formula	case	method	remark	result
pristine p(2×2)-reconstructed Si(100) with buckled dimers	Mo atom (bonded to 6 C) of intact adsorbed Mo(CO)6, adsorption density 0.85 nm⁻²	HSE06 ΔSCF on r2SCAN+rVV10 geometries	its lab check passed, but had no case like this; its calibration, in a metal, may not carry over; at best metastable, as a reacted form is lower; less sure for a transition metal in a compound	Mo 3d5/2 binding energy (referenced to the vacuum level of the adsorbate-free surface, calibrated to one measured line) 233.55 eV
bare (110)-oriented molybdenum surface	surface Mo atom (bonded to 10 Mo, and to O of the adsorbate; 0.1 Å above the adsorbate-free surface's top heavy atom; one of 2 alike) beside intact adsorbed MeSO3H, adsorption density 0.89 nm⁻²	r2SCAN ΔSCF on r2SCAN+rVV10 geometries	its lab check passed, but had no case like this; at best metastable, as a reacted form is lower	E_B(Mo 3d5/2) (E_F = 0, calibrated to one experimental line) 227.81 eV; E_B(Mo 3d5/2) − E_B(substrate Mo 3d5/2) -0.09 eV; initial-state contribution to the Mo 3d5/2 core-level shift relative to the substrate peak 0.06 eV; relaxation contribution to the Mo 3d5/2 chemical shift with respect to the substrate peak -0.15 eV
hydroxylated (-111) face of monoclinic-phase HfO2 bearing 2.3 terminal and 2.3 bridging OH groups per square nanometer	Mo atom (in C10H24MoN3; bonded to 3 N, and to 2 O of the surface) of the adsorbed product of the step O-H* + Mo(NtBu)2(NMe2)2 → O-Mo(NtBu)2(NMe2)* + HNMe2, adsorption density 0.76 nm⁻²	r2SCAN ΔSCF on r2SCAN+rVV10 geometries	its lab check passed, but had no case like this; its calibration, in a metal, may not carry over; the product may have lower forms; functionals disagree widely; less sure for a transition metal in a compound	Mo 3d5/2 binding energy (referenced to the vacuum level of the adsorbate-free surface, calibrated to one measured line) 235.84 eV
bare a-InGaZnO4	Mo atom (bonded to 6 F, and to O of the surface) of intact adsorbed MoF6, adsorption density 0.86 nm⁻²	HSE06 ΔSCF on r2SCAN+rVV10 geometries	its lab check passed, but had no case like this; one small patch, and a learned potential made the glass; partly dissociated, with a bond stretched by over 18%; its calibration, in a metal, may not carry over; a bond of the surface opens; less sure, as electrons probably drifted into a level that the hole pulls down; functionals disagree widely; less sure for a transition metal in a compound	Mo 3d5/2 binding energy (referenced to the vacuum level of the adsorbate-free surface, calibrated to one measured line) 241.58 eV